Calculated properties

SiO$_{2}$ (101) [P4$_{1}$2$_{1}$2] deposited on Si$_{2}$N$_{2}$O (010) [Cmc2$_{1}$] by r2SCAN+rVV10 with HSE06 band edges => valence band discontinuity ΔE$_{v}$ (positive if higher in SiO$_{2}$) -1.69 eV, conduction band discontinuity ΔE$_{c}$ (positive if higher in SiO$_{2}$) -0.782 eV
ZrSeS on Mo0.5W0.5S2 by r2SCAN+rVV10 with HSE06 band edges (remark: this method failed a lab check: barrier for holes) => valence band discontinuity ΔE$_{v}$ (positive if higher in Mo$_{0.5}$W$_{0.5}$S$_{2}$) 0.148 eV
amorphous Al0.8B0.2N1 on GaN by dielectric-dependent PBE0 (remark: a learned potential made the glass) => theoretical gate dielectric bandgap 4.22 eV
Pnma GaO2H(100) on P-4m2 HgCdTe2(001) [zincblende (100)] by r2SCAN+rVV10 with HSE06 band edges => valence band discontinuity ΔE$_{v}$ (positive if higher in GaO$_{2}$H) -3.64 eV, conduction band discontinuity ΔE$_{c}$ (positive if higher in GaO$_{2}$H) 1.45 eV
GeSe (100) [Pnma] on InS (010) [Pnnm], coincidence cell 3 by r2SCAN+rVV10 => interface separation energy 0.269 J m⁻², shortest film–substrate distance 3.23 Å, interface dipole potential step ΔV -0.253 eV
Im-3m Cr(100) on F-43m ZnSe(100), fit 2 by r2SCAN+rVV10 => shortest film–substrate distance 2.45 Å, interface dipole potential step ΔV -2.48 eV
Li$_{2}$Se (110) [Fm$\bar{3}$m] on CuInSe$_{2}$ (110) [I$\bar{4}$2d] by r2SCAN+rVV10 => interface separation energy 0.990 J m⁻², shortest film–substrate distance 2.45 Å, interface dipole potential step ΔV -0.920 eV
Fd-3m PrPt2(111) on Fm-3m Pd(111) by r2SCAN+rVV10 => interface separation energy 3.84 J m⁻², shortest film–substrate distance 2.52 Å, Φ(PrPt$_{2}$) − Φ(Pd) -1.73 eV